DFT results

Within RPBE, the rock salt SrO (1 0 0) surface (space group #225) is found to have an energy of nitrogen adsorption with the revised Perdew–Burke–Ernzerhof (RPBE) functional of 3.01 eV.
Interstitial Ni (Ni<sub>i</sub>) in Zr<sub>7</sub>N<sub>8</sub> (space group #2) was studied in r²SCAN, where its E<sub>b</sub> of one added Ni atom equals -0.90 eV, its V(host + one Ni atom) − V(host) equals 2.8 Å³ and its M<sub>tot</sub>(host cell + one Ni atom) − M<sub>tot</sub>(host cell) equals 0.00 μ_B.
Al<sub>5</sub>Sb<sub>3</sub>Te<sub>3</sub> (space group #8) was studied in r²SCAN+rVV10, where its mean atomic volume equals 30 Å³/atom.
CdCu<sub>2</sub>GeTe<sub>2</sub>Se<sub>2</sub> (space group #5) was studied in the study of doping limits (r²SCAN+rVV10, against HSE06's band edges), where its E<sub>CBM</sub> − E<sub>pin</sub> for n-type doping equals 0.29 eV and its lowest Fermi level attainable by p-type doping, referenced to the VBM equals -0.08 eV.